DFT results

Formula	System	Theory	Remark	Result
monoclinic (P21/c) HfO2 with Gd on 6.25% of the cation sites and compensating vacancies on 1.56% of the O sites	clamped to the polar phase's (001) plane at +1% biaxial strain, in its own lowest orientation, one quasi-random Hf30Gd2O63 cell	HSE06 on r2SCAN+rVV10 geometries	not checked against measurements; 4f levels left out	calculated band gap (counting any defect levels) 5.47 eV
wurtzite Al0.75Sc0.25N co-doped with Mg (2.08% of cation sites) and Si (2.08% of cation sites)	zero stress, one Al34Sc12SiMgN48 special quasirandom structure (SQS)	HSE	this method missed its lab check	calculated band gap (counting any defect levels) 4.80 eV
BaSnO3 adopting a defect-pyrochlore lattice	stress-free, space group Fd-3m	HSE06 on r2SCAN+rVV10 geometries	not checked against measurements; the defect-pyrochlore cell's phonons weren't tested	calculated band gap 1.18 eV
wurtzite GaN with 41.7% Sc on the cation sublattice	(0001) film, εxx = εyy = -2%, single SQS cell (Ga28Sc20N48), lowest unconstrained switching pathway found, 48 f.u. switched	HSE06 on r2SCAN+rVV10 geometries	-	calculated band gap (at the transition state) 3.74 eV
tetragonal (P42/nmc) ZrO2 co-doped with Gd on 6.25% and Ge on 3.12% of the cation sites, with compensating vacancies on 1.56% of the O sites	zero stress, one Zr29Gd2GeO63 special quasirandom structure (SQS)	HSE	not checked against measurements; 4f levels left out	calculated band gap (counting any defect levels) 5.72 eV
anatase cell of 16 TiO2 units in which beryllium replaces 1 of the titanium atoms and 1 oxygen atom is missing	most stable of the configurations tested, unstressed, P1 space group	DFT-LDA	not checked against measurements	calculated band gap 2.26 eV
wurtzite Al0.83Sc0.17N with 4.17% Y on the cation sublattice	zero stress, one Al38Sc8Y2N48 special quasirandom structure (SQS)	HSE	this method missed its lab check	calculated band gap (counting any defect levels) 4.98 eV
a parallel bilayer of MoSe2 in AbA BcB stacking	at +1% biaxial strain, sites lettered from the bottom, anions in capitals	optB86b-vdW	not checked against measurements	calculated band gap 1.13 eV
polar orthorhombic (Pca21) ZrO2 with Ge on 6.25% of the cation sites	(111) film at +1% biaxial strain, one quasi-random Zr30Ge2O64 cell, uniform polarization reversal with the polar and spacer layers swapping roles	HSE06 on r2SCAN+rVV10 geometries	-	calculated band gap (at the transition state) 5.68 eV
h-BN-like bulk AlN (layers kept flat) with 2.08% cation-site Be and 2.08% anion-site O substitution	zero stress, one Al47BeN47O special quasirandom structure (SQS)	HSE06 on r2SCAN+rVV10 geometries	this method missed its lab check	calculated band gap (counting any defect levels) 4.76 eV
4-layer stack of InSe in AbbA CaaC AccA CaaC stacking	atomic planes listed from the bottom, A/B/C for anions and a/b/c for cations	HSE06 on r2SCAN+rVV10 geometries	not checked against measurements	calculated band gap 1.53 eV
Ge-doped antipolar o-Hf0.5Zr0.5O2 (Pbca) with Ge on 3.12% of cation sites and 3.12% of O sites vacant without charge compensation	zero stress, one Zr16Hf15GeO62 special quasirandom structure (SQS)	HSE06 on r2SCAN+rVV10 geometries	not checked against measurements	calculated band gap (counting any defect levels) 2.16 eV
antipolar orthorhombic (Pbca) ZrO2 co-doped with 3.12 cat.% Sc and 3.12 cat.% Ta	zero stress, one Zr30ScTaO64 special quasirandom structure (SQS)	HSE06 on r2SCAN+rVV10 geometries	not checked against measurements	calculated band gap (counting any defect levels) 5.24 eV
Mg-W co-doped m-ZrO2 (P21/c), 3.12 cat% Mg and 3.12 cat% W	zero stress, one Zr30MgWO64 special quasirandom structure (SQS)	HSE	not checked against measurements	calculated band gap (counting any defect levels) 3.90 eV
wurtzite AlN co-doped with Ca (8.33% of cation sites) and Ti (8.33% of cation sites)	(0001)-oriented film at -2% biaxial strain, single Al40Ca4Ti4N48 special quasirandom structure	HSE06 on r2SCAN+rVV10 geometries	this method missed its lab check	calculated band gap (counting any defect levels) 2.94 eV
layered hexagonal ZnO (constrained planar) with 25% of the cations replaced by Mg in complete columns along the c axis	supercell of Zn36Mg12O48, σij = 0 for all components	r²SCAN	the same calculation in HSE06 missed its lab check	calculated band gap (counting any defect levels) 1.72 eV